Computed values

With r2SCAN, we obtain for Fe<sub>6</sub>IrPt<sub>5</sub> intermetallic in Immm a ΔH<sub>f</sub> of -0.30 eV atom⁻¹.
Calculations on LaBaSb<sub>2</sub>Te<sub>6</sub> in P2<sub>1</sub>/c with r2SCAN+rVV10 yield an E<sub>hull</sub> of 0.0 meV per atom, an atomisation energy per atom of 3.70 eV atom⁻¹, a D<sub>calc</sub> of 6.30 g/cm3 and an energy of formation including the spin-orbit interaction of -0.988 eV atom⁻¹.